Simulation summary

Crystal  System  Theory  Remark  Result
O vacancy with 2 added H atoms near the amorphous Al₂O₃/amorphous InGa₃Zn₂O₈ interface  depth in a-InGa₃Zn₂O₈ = 4.9 Å, relative to interface 1  hybrid DFT (HSE06)  one site in one model; a lower structure may be missing; the passivant doesn't stay bonded at the defect; not checked against measurements  binding energy (positive if bound) relative to 2 free H atoms (charge +2 before and after) 5.38 eV
O vacancy with 2 H added, near the interface between amorphous SiO₂ and the amorphous InGaZnO₄ beneath it (model 2)  depth in a-InGaZnO₄ = 1.2 Å, relative to interface 1  DFT (r2SCAN)  one site in one model; the defect moves or rebonds away from this site; a nearby site is lower; a lower structure may be missing; the passivant doesn't stay bonded at the defect; an unsure charge correction; not checked against measurements  binding energy (positive if bound) relative to 2 free H atoms (Fermi level at the VBM of amorphous InGaZnO4) 9.81 eV; binding energy (positive if bound) relative to 2 free H atoms (Fermi level at mid-gap of amorphous InGaZnO4) 8.30 eV; binding energy (positive if bound) relative to 2 free H atoms (Fermi level at the CBM of amorphous InGaZnO4) 6.79 eV
O vacancy with 2 added H atoms near the amorphous Al₂O₃/amorphous InGaZnO₄ interface  depth in a-InGaZnO₄ = 0.7 Å, relative to interface 2  DFT (r2SCAN)  one site in one model; a lower structure may be missing; the passivant doesn't stay bonded at the defect; an unsure charge correction; its depth differs with its charge; not checked against measurements  binding energy (positive if bound) relative to 2 free H atoms (Fermi level at the VBM of amorphous InGaZnO4) 9.56 eV; binding energy (positive if bound) relative to 2 free H atoms (Fermi level at mid-gap of amorphous InGaZnO4) 8.05 eV; binding energy (positive if bound) relative to 2 free H atoms (Fermi level at the CBM of amorphous InGaZnO4) 6.54 eV
O vacancy with 2 added H atoms near the amorphous HfO₂/amorphous In₃GaZn₂O₈ interface  depth in a-In₃GaZn₂O₈ = 2.9 Å, relative to interface 1  hybrid DFT (HSE06)  one site in one model; includes a wider rearrangement of the stack; a lower structure may be missing; the passivant doesn't stay bonded at the defect; not checked against measurements  binding energy (positive if bound) relative to 2 free H atoms (Fermi level at the VBM of amorphous In3GaZn2O8) 9.11 eV; binding energy (positive if bound) relative to 2 free H atoms (Fermi level at mid-gap of amorphous In3GaZn2O8) 6.85 eV
an O vacancy with added 2 H near the interface of amorphous HfO2 on monolayer WSe2  2.0 Å into the amorphous HfO2 from interface 1  r2SCAN+rVV10  one site in one model; the defect moves or rebonds away from this site; includes a wider rearrangement of the stack; a lower structure may be missing; not checked against measurements  binding energy (positive if bound) relative to 2 free H atoms (charge +2 before and after) 5.24 eV; binding energy (positive if bound) relative to 2 free H atoms (Fermi level at mid-gap of monolayer WSe2) 5.24 eV; binding energy (positive if bound) relative to 2 free H atoms (Fermi level at the CBM of monolayer WSe2) 6.33 eV
O vacancy with 2 added H atoms near the amorphous Al₂O₃/amorphous InGaZn₄O₇ interface  depth in a-Al₂O₃ = 0.4 Å, relative to interface 2  HISS  one site in one model; a nearby site is lower; a lower state of another sort isn't counted; includes a wider rearrangement of the stack; an unsure charge correction; a lower structure may be missing; not checked against measurements  binding energy (positive if bound) relative to 2 free H atoms (charge +2 before and after) 4.48 eV; binding energy (positive if bound) relative to 2 free H atoms (Fermi level at the CBM of amorphous InGaZn4O7) 4.48 eV
O vacancy with added 2 H near the interface of amorphous Al2O3 on β-Ga2O3(-201)  depth in a-Al₂O₃ = 1.1 Å, relative to interface 1  hybrid DFT (HSE06)  one site in one model; includes a wider rearrangement of the stack; not checked against measurements  binding energy (positive if bound) relative to 2 free H atoms (Fermi level at the CBM of β-Ga2O3) 3.97 eV
O vacancy with 2 added H atoms near the amorphous HfO₂/amorphous InGaZnO₄ interface  depth in a-HfO₂ = 5.7 Å, relative to interface 1  HISS  one site in one model; a lower structure may be missing; not checked against measurements  binding energy (positive if bound) relative to 2 free H atoms (charge +2 before and after) 4.71 eV
O vacancy with 2 added H atoms near the amorphous HfO₂/amorphous InGaZn₄O₇ interface  depth in a-InGaZn₄O₇ = 2.7 Å, relative to interface 1  HISS  one site in one model; includes a wider rearrangement of the stack; a lower structure may be missing; the passivant doesn't stay bonded at the defect; not checked against measurements  binding energy (positive if bound) relative to 2 free H atoms (Fermi level at the VBM of amorphous InGaZn4O7) 11.84 eV; binding energy (positive if bound) relative to 2 free H atoms (Fermi level at mid-gap of amorphous InGaZn4O7) 8.45 eV; binding energy (positive if bound) relative to 2 free H atoms (Fermi level at the CBM of amorphous InGaZn4O7) 5.05 eV
a Ga vacancy with added 2 H near the interface of amorphous HfO2 on amorphous InGa3Zn2O8  3.0 Å into the amorphous InGa3Zn2O8 from interface 1  HISS  one site in one model; includes a wider rearrangement of the stack; not checked against measurements  binding energy (positive if bound) relative to 2 free H atoms (charge 0 before and after) 7.34 eV; binding energy (positive if bound) relative to 2 free H atoms (charge -1 before and after) 8.96 eV; binding energy (positive if bound) relative to 2 free H atoms (Fermi level at the CBM of amorphous InGa3Zn2O8) 6.51 eV
near-interface O vacancy with 2 incorporated H atoms in an amorphous Al₂O₃/bixbyite In₂O₃(001) stack  depth in a-Al₂O₃ = 1.9 Å, relative to interface 1  hybrid DFT (HSE06)  one site in one model; includes a wider rearrangement of the stack; a lower structure may be missing; the passivant doesn't stay bonded at the defect; not checked against measurements  binding energy (positive if bound) relative to 2 free H atoms (Fermi level at the VBM of bixbyite In2O3) 9.83 eV; binding energy (positive if bound) relative to 2 free H atoms (Fermi level at mid-gap of bixbyite In2O3) 7.23 eV; binding energy (positive if bound) relative to 2 free H atoms (Fermi level at the CBM of bixbyite In2O3) 4.63 eV
O vacancy with 2 added H atoms near the amorphous Al₂O₃/amorphous SiO₂ interface  depth in a-Al₂O₃ = 1.2 Å, relative to interface 1  HISS  one site in one model; a nearby site is lower; a lower state of another sort isn't counted; includes a wider rearrangement of the stack; a lower structure may be missing; not checked against measurements  binding energy (positive if bound) relative to 2 free H atoms (charge +2 before and after) 5.09 eV; binding energy (positive if bound) relative to 2 free H atoms (Fermi level at mid-gap of amorphous Al2O3) 5.09 eV
O vacancy with 2 added H atoms near the amorphous HfO₂/amorphous In₂O₃ interface  depth in a-In₂O₃ = 0.6 Å, relative to interface 1  hybrid DFT (HSE06)  one site in one model; a lower structure may be missing; the passivant doesn't stay bonded at the defect; not checked against measurements  binding energy (positive if bound) relative to 2 free H atoms (charge +2 before and after) 6.24 eV
a regular Si-Si bond with added 2 H near the interface of SiO2 on Si(001) (model 2)  1.9 Å into the Si from interface 1  HISS  one site in one model; not checked against measurements  binding energy (positive if bound) relative to 2 free H atoms (charge +2 before and after) 4.88 eV; binding energy (positive if bound) relative to 2 free H atoms (charge +1 before and after) 4.40 eV
an O vacancy with added 2 H near the interface of amorphous Al2O3 on amorphous In3GaZn2O8  5.2 Å into the amorphous Al2O3 from interface 1  HISS  one site in one model; a nearby site is lower; a lower state of another sort isn't counted; a lower structure may be missing; the passivant doesn't stay bonded at the defect; not checked against measurements  binding energy (positive if bound) relative to 2 free H atoms (Fermi level at the VBM of amorphous In3GaZn2O8) 9.84 eV; binding energy (positive if bound) relative to 2 free H atoms (Fermi level at mid-gap of amorphous In3GaZn2O8) 6.66 eV
an N vacancy with added 2 H near the interface of Si3N4 on Si(001)  0.1 Å into the Si from interface 1  HISS  one site in one model; not checked against measurements  binding energy (positive if bound) relative to 2 free H atoms (charge +1 before and after) 6.51 eV; binding energy (positive if bound) relative to 2 free H atoms (charge 0 before and after) 6.39 eV; binding energy (positive if bound) relative to 2 free H atoms (charge -1 before and after) 6.00 eV; binding energy (positive if bound) relative to 2 free H atoms (Fermi level at the VBM of Si) 6.51 eV; binding energy (positive if bound) relative to 2 free H atoms (Fermi level at mid-gap of Si) 6.39 eV; binding energy (positive if bound) relative to 2 free H atoms (Fermi level at the CBM of Si) 6.16 eV
O vacancy with added 2 H near the interface of orthorhombic Hf0.5Zr0.5O2(100) on amorphous SiO2  in o-Hf₀.₅Zr₀.₅O₂, 0.3 Å away from interface 1  HISS  one site in one model; includes a wider rearrangement of the stack; not checked against measurements  binding energy (positive if bound) relative to 2 free H atoms (charge +1 before and after) 4.96 eV
an O vacancy with added 2 H near the interface of monoclinic HfO2(001) on amorphous SiO2  0.5 Å into the monoclinic HfO2 from interface 2  hybrid DFT (HSE06)  one site in one model; includes a wider rearrangement of the stack; a nearby site is lower; a lower state of another sort isn't counted; not checked against measurements  binding energy (positive if bound) relative to 2 free H atoms (charge +2 before and after) 5.89 eV; binding energy (positive if bound) relative to 2 free H atoms (Fermi level at mid-gap of monoclinic HfO2) 5.89 eV
Si vacancy with added 2 H near the interface of SiO2 on the polar faces of 4H-SiC  Si-face (0001) 4H-SiC under study at interface 1 with SiO₂, defect depth 3.2 Å in the 4H-SiC  HISS  one site in one model; the defect moves or rebonds away from this site; a broken-symmetry spin state; not checked against measurements  binding energy (positive if bound) relative to 2 free H atoms (charge 0 before and after) 9.06 eV; binding energy (positive if bound) relative to 2 free H atoms (Fermi level at the VBM of 4H-SiC) 5.01 eV